Task: estimate the DD-PBE0 on HSE06 geometries result for the Y$_{\mathrm{Zr}}$–La$_{\mathrm{Zr}}$ complex in baddeleyite (zirconium oxide) (charge -1, spin 1/2, about C1 symmetry, nucleus: O with 1 O at 2.14 Å, 3 Zr at 2.21 to 2.25 Å and 1 Y at 2.48 Å, 2.14 Å from the atom with the most spin) (remark: this charge is never the stable one).
Answer: ¹⁷O isotropic hyperfine coupling constant -64.1 MHz, uniaxial hyperfine constant b of the oxygen-17 nucleus (A∥ = a + 2b) -64.6 MHz, e²qQ/h for ¹⁷O -6.15 MHz and site spin magnetisation (Voronoi-cell integration) 0.398 electrons

Q: What does PBEsol on HSE06 geometries give for In on Hf's site next to Nb on Hf's site in monoclinic HfO2 [P21/c] (charge +1, spin 1/2, about C1 symmetry, nucleus: O with 3 Hf at 2.04 to 2.19 Å, 2.71 Å from the atom with the most spin)?
A: The ¹⁷O isotropic hyperfine coupling constant is -6.50 MHz, the uniaxial hyperfine constant b of the oxygen-17 nucleus (A∥ = a + 2b) is -13.2 MHz and the site spin magnetisation (Voronoi-cell integration) is 0.084 electrons.

Q: What does r²SCAN on HSE06 geometries give for the point defect Co$_{\mathrm{Al}}$ in α-aluminium oxide [No. 167] (charge +1, spin 1/2, about C3 symmetry, nucleus: O with 4 Al at 1.83 to 1.98 Å, 3.79 Å from the atom with the most spin, mean of 3 alike) (remark: in a test radical the isotropic part was over 25% off the all-electron value)?
A: The ¹⁷O isotropic hyperfine coupling constant is -0.81 MHz and the uniaxial hyperfine constant b of the oxygen-17 nucleus (A∥ = a + 2b) is -0.51 MHz.

Q: What does PBEsol on HSE06 geometries give for Cr on Hf's site in HfZrO4 [Pc] (polar orthorhombic phase, Hf and Zr in alternate (001) planes, charge -1, spin 3/2, about C1 symmetry, nucleus: O with 1 Cr at 1.94 Å and 2 Zr at 2.02 to 2.17 Å, 1.94 Å from the atom with the most spin)?
A: The ¹⁷O isotropic hyperfine coupling constant is 1.88 MHz, the uniaxial hyperfine constant b of the oxygen-17 nucleus (A∥ = a + 2b) is 2.04 MHz, the e²qQ/h for ¹⁷O is -2.69 MHz and the site spin magnetisation (Voronoi-cell integration) is 0.026 electrons.